- L12 ZrPt3 (Pm-3m), (111) surface, 4.6 Å film: r2SCAN meta-GGA WF 5.11 eV
- trigonal Fe5Ge (P-3m1), (11-20) slab, thickness t = 4.0 Å: DFT (PBEsol) WF 4.83 eV
- monoclinic SnGeBi4Te8 (Cm), free-standing 2D crystal, layer count 2: r2SCAN+D3(BJ) (remark: doubtful) WF 5.28 eV
- tetragonal ZrCr2Al4 (I4/mmm), (101) slab, thickness t = 3.9 Å: DFT-LDA WF 4.50 eV
- orthorhombic BaGa2Si2 (Cmcm), (100) slab, thickness t = 8.5 Å: r2SCAN+SOC WF 3.31 eV
- NbMo2Se4Te2, W substituting for Mo (next to 6 Se) in a sheet, 1 in 6: DFT-LDA (remark: doubtful: the cells may differ in a second way, such as a distortion that only some of them made, so their differences needn't come from the stated change) WF 5.48 eV
- rhombohedral Zr3N (R-3c), (11-20) slab, thickness t = 14.0 Å: HSEsol WF 3.09 eV
- monoclinic CaMgAuAl (C2/m), (001) slab, thickness t = 7.6 Å: DFT (PBEsol) WF 3.30 eV
- tetragonal Fe5Ir4 (I4/mmm), (100) slab, thickness t = 7.8 Å: DFT (PBEsol) WF 4.71 eV
- CrPd4 (I4/m), (110) surface, 4.3 Å film: r2SCAN+SOC (remark: not the ground state) WF 4.73 eV
- monoclinic In5Sn6 (C2/m), (110) slab, thickness t = 10.8 Å: HSE06 hybrid DFT (remark: doubtful: the cells may differ in a second way, such as a distortion that only some of them made, so their differences needn't come from the stated change) WF 4.03 eV
- orthorhombic Rh2B (Pnnm), (001) slab, thickness t = 4.7 Å: HISS+SOC WF 4.99 eV